| Compound | Space group | Theory | Result |
|---|---|---|---|
| monoclinic C$_7$H$_3$N$_2$O$_6$Rb | C2/c | r²SCAN+rVV10 shifted to the HSE06 gap | refractive index at long wavelengths 1.75; electronic permittivity 3.07; refractive index at 589 nm 1.80; birefringence at long wavelengths 0.424; birefringence at 589 nm 0.477; Abbe number 20 |
| orthorhombic CsSmCdTe$_3$ | Cmcm | r²SCAN+rVV10 shifted to the HSE06 gap | refractive index at long wavelengths 2.54; electronic permittivity 6.47; refractive index at 589 nm 2.85; birefringence at long wavelengths 0.156; birefringence at 589 nm 0.295; onset of direct absorption at 1 per μm 2.31 eV |